Computed values

formula, case, functional, remark, log10 uptake selectivity (rate on H-terminated Ge over rate on SiO2) at 400 °C, log10 uptake selectivity (rate on H-terminated Ge over rate on SiO2) at 500 °C, log10 uptake selectivity (rate on H-terminated Ge over rate on SiO2) at 600 °C
"Ge(100)-(2×1), with one H on each dimer atom versus amorphous SiO2 with 4.1 OH per nm²", "initial uptake of GeH4 with no inhibitor, precursor at 10 Pa", transition-state theory on rev-vdW-DF2//r²SCAN+rVV10 (no better than guessing on published processes), "this method missed its lab check on sticking probabilities; first steps on ideal surfaces, not a film's selectivity; one patch of a glass that a learned potential made; the reference surface relaxed to a lower form; the slab has a lower form; this approach missed its lab check on selectivity", 0.4, 0.5, 0.5